DFT results

compound  space group  method  result
PbN2I2  C2/m  r2SCAN+rVV10  mdh* 8.0 m_0; Nv at room temperature 5.7e+20 per cm³; energy separation between the two highest valence bands 0.52 eV
HfS2Br2  P-1  r2SCAN+rVV10  mdh* 3.8 m_0; Nv at room temperature 1.9e+20 per cm³; energy separation between the two highest valence bands 0.47 eV
UIrS4  P2/m  r2SCAN+rVV10  mdh* 14 m_0; Nv at room temperature 1.3e+21 per cm³; splitting between the top valence band and the next same-spin band 0.19 eV
KUI6  C2/m  r2SCAN+rVV10  mdh* 1.5 m_0; Nv at room temperature 4.5e+19 per cm³; splitting between the top valence band and the next same-spin band 0.10 eV
PtSO4  Cc  r2SCAN+rVV10  mdh* 17 m_0; Nv at room temperature 1.7e+21 per cm³; energy separation between the two highest valence bands 0.00 eV
NaAg2RhCl8  P-1  r2SCAN+rVV10  mdh* 4.3 m_0; Nv at room temperature 2.2e+20 per cm³; splitting between the top valence band and the next same-spin band 0.10 eV
C5H6N3NaO7  P2_1/m  r2SCAN+rVV10  mdh* 11 m_0; Nv at room temperature 9.8e+20 per cm³; energy separation between the two highest valence bands 0.00 eV
AuAlTe2  P-1  r2SCAN+rVV10  mdh* 1.5 m_0; Nv at room temperature 4.5e+19 per cm³; energy separation between the two highest valence bands 0.09 eV